Crystal & Symmetry & Method & Remark & Result \\
\hline
zirconium tetrabromide & P2/c, #13 & RPBE//rev-vdW-DF2 & not checked against measurements; has imaginary modes & Gibbs free energy of formation at 200 °C from solid Zr and Br2 gas at 1 bar (harmonic approximation) -1.091 eV/atom; Gibbs free energy of formation at 300 °C from solid Zr and Br2 gas at 1 bar (harmonic approximation) -1.031 eV/atom; Gibbs free energy of formation at 400 °C from solid Zr and Br2 gas at 1 bar (harmonic approximation) -0.972 eV/atom \\
molybdenum diphosphide & Cmc2_1, #36 & rev-vdW-DF2 & not checked against measurements & ΔG_f(200 °C) in the harmonic approximation, relative to solid Mo and black P -0.527 eV/atom; ΔG_f(300 °C) in the harmonic approximation, relative to solid Mo and black P -0.521 eV/atom; ΔG_f(400 °C) in the harmonic approximation, relative to solid Mo and black P -0.516 eV/atom \\
niobium subcarbide & Pnma, #62 & rev-vdW-DF2 & not checked against measurements & formation free energy at 200 °C including harmonic vibrational contributions -0.533 eV/atom; formation free energy at 300 °C including harmonic vibrational contributions -0.528 eV/atom; formation free energy at 400 °C including harmonic vibrational contributions -0.523 eV/atom \\
rhombohedral Al4C3 & R-3m & rev-vdW-DF2 & not checked against measurements & formation free energy at 200 °C including harmonic vibrational contributions -0.166 eV/atom; formation free energy at 300 °C including harmonic vibrational contributions -0.161 eV/atom; formation free energy at 400 °C including harmonic vibrational contributions -0.156 eV/atom \\
cubic Laves phase HfZn2 & - & rev-vdW-DF2 & not checked against measurements & formation free energy at 200 °C including harmonic vibrational contributions -0.193 eV/atom; formation free energy at 300 °C including harmonic vibrational contributions -0.188 eV/atom; formation free energy at 400 °C including harmonic vibrational contributions -0.184 eV/atom \\
WP2 & Cmc21 & rev-vdW-DF2 & not checked against measurements & ΔG_f(200 °C) in the harmonic approximation, relative to solid W and black P -0.386 eV/atom; ΔG_f(300 °C) in the harmonic approximation, relative to solid W and black P -0.380 eV/atom; ΔG_f(400 °C) in the harmonic approximation, relative to solid W and black P -0.375 eV/atom \\
epsilon-nickel nitride & - & r2SCAN+rVV10//rev-vdW-DF2 & not checked against measurements & Gibbs free energy of formation at 200 °C from solid Ni and N2 gas at 1 bar (harmonic approximation) 0.096 eV/atom; Gibbs free energy of formation at 300 °C from solid Ni and N2 gas at 1 bar (harmonic approximation) 0.116 eV/atom; Gibbs free energy of formation at 400 °C from solid Ni and N2 gas at 1 bar (harmonic approximation) 0.136 eV/atom \\
Ti5O9 & P-1 & rev-vdW-DF2 & not checked against measurements; its phonons are doubtful; open d shells are described poorly without a U & Gibbs free energy of formation at 200 °C from solid Ti and O2 gas at 1 bar (harmonic approximation) -2.876 eV/atom; Gibbs free energy of formation at 300 °C from solid Ti and O2 gas at 1 bar (harmonic approximation) -2.817 eV/atom; Gibbs free energy of formation at 400 °C from solid Ti and O2 gas at 1 bar (harmonic approximation) -2.759 eV/atom \\
TiP-type zirconium monophosphide & - & r2SCAN+rVV10//rev-vdW-DF2 & not checked against measurements & ΔG_f(200 °C) in the harmonic approximation, relative to solid Zr and black P -1.552 eV/atom; ΔG_f(300 °C) in the harmonic approximation, relative to solid Zr and black P -1.545 eV/atom; ΔG_f(400 °C) in the harmonic approximation, relative to solid Zr and black P -1.538 eV/atom \\
Zr2Al3 & Fdd2, #43 & RPBE//rev-vdW-DF2 & not checked against measurements & formation free energy at 200 °C including harmonic vibrational contributions -0.487 eV/atom; formation free energy at 300 °C including harmonic vibrational contributions -0.481 eV/atom; formation free energy at 400 °C including harmonic vibrational contributions -0.475 eV/atom \\
tolbachite (cupric chloride) & - & r2SCAN+rVV10//rev-vdW-DF2 & not checked against measurements; open d shells are described poorly without a U & Gibbs free energy of formation at 200 °C from solid Cu and Cl2 gas at 1 bar (harmonic approximation) -0.561 eV/atom; Gibbs free energy of formation at 300 °C from solid Cu and Cl2 gas at 1 bar (harmonic approximation) -0.513 eV/atom; Gibbs free energy of formation at 400 °C from solid Cu and Cl2 gas at 1 bar (harmonic approximation) -0.465 eV/atom \\
Ni5Al3 & Cmmm, #65 & rev-vdW-DF2 & not checked against measurements & formation free energy at 200 °C including harmonic vibrational contributions -0.559 eV/atom; formation free energy at 300 °C including harmonic vibrational contributions -0.557 eV/atom; formation free energy at 400 °C including harmonic vibrational contributions -0.555 eV/atom \\
Nb2B3 & Cmcm, #63 & rev-vdW-DF2 & not checked against measurements & formation free energy at 200 °C including harmonic vibrational contributions -0.774 eV/atom; formation free energy at 300 °C including harmonic vibrational contributions -0.771 eV/atom; formation free energy at 400 °C including harmonic vibrational contributions -0.768 eV/atom \\
Cu3P & P63cm & optB88-vdW//rev-vdW-DF2 & not checked against measurements & ΔG_f(200 °C) in the harmonic approximation, relative to solid Cu and black P -0.027 eV/atom; ΔG_f(300 °C) in the harmonic approximation, relative to solid Cu and black P -0.036 eV/atom; ΔG_f(400 °C) in the harmonic approximation, relative to solid Cu and black P -0.044 eV/atom \\
CoZn13 & C2/m, #12 & optB88-vdW//rev-vdW-DF2 & not checked against measurements & formation free energy at 200 °C including harmonic vibrational contributions -0.039 eV/atom; formation free energy at 300 °C including harmonic vibrational contributions -0.037 eV/atom; formation free energy at 400 °C including harmonic vibrational contributions -0.035 eV/atom \\
divanadium hydride & C2/m, #12 & r2SCAN+rVV10//rev-vdW-DF2 & not checked against measurements & Gibbs free energy of formation at 200 °C from solid V and H2 gas at 1 bar (harmonic approximation) -0.083 eV/atom; Gibbs free energy of formation at 300 °C from solid V and H2 gas at 1 bar (harmonic approximation) -0.060 eV/atom; Gibbs free energy of formation at 400 °C from solid V and H2 gas at 1 bar (harmonic approximation) -0.037 eV/atom \\